First-principles data

formula & symmetry & case & functional & remark & result \\
\hline
rutile titania & - & (001)-plane biaxial strain: -1% & Buckingham (force field) & - & E_strained − E_unstrained 2.931 meV atom⁻¹; average in-plane stress (tensile positive) -4.708 GPa \\
orthorhombic TiSiO₄ (titanium orthosilicate) & Cmmm, #65 & (001)-plane biaxial strain: -1% & DFT (r2SCAN) & - & E_strained − E_unstrained 3.119 meV atom⁻¹; average in-plane stress (tensile positive) -5.026 GPa \\
Pb2TeS & R-3m & +2% uniaxial strain along [11-20], other dimensions held & DFT-PBEsol & - & E_strained − E_unstrained 2.921 meV atom⁻¹; tension-positive uniaxial stress 1.684 GPa \\
monoclinic WSi₃O₈ & C2, #5 & under uniaxial strain of +2% in the [001] direction, other dimensions fixed & DFT-PBEsol & - & E_strained − E_unstrained 1.369 meV atom⁻¹; tension-positive uniaxial stress 1.760 GPa \\
MnCr2O4 & I41md & -1.5% biaxial strain in the (100) plane & rigid-ion Morse (force field) & doubtful & E_strained − E_unstrained 4.177 meV atom⁻¹; average in-plane stress (tensile positive) -4.008 GPa \\
CuAlC2O6 & R-3 & -1.5% biaxial strain in the (0001) plane & WC & - & E_strained − E_unstrained 3.799 meV atom⁻¹; average in-plane stress (tensile positive) -4.542 GPa \\
cubic Ta₇W & Im3̄m, #229 & (001)-plane biaxial strain: +1.5% & MACE-MPA-0 (machine-learned potential) & - & E_strained − E_unstrained 5.719 meV atom⁻¹; average in-plane stress (tensile positive) 3.250 GPa \\
orthorhombic BaSrSnTiO₆ & Pmmm, #47 & ε_[001] = +1%, uniaxial & SevenNet-0 (machine-learned potential) & - & E_strained − E_unstrained 0.964 meV atom⁻¹; tension-positive uniaxial stress 2.301 GPa \\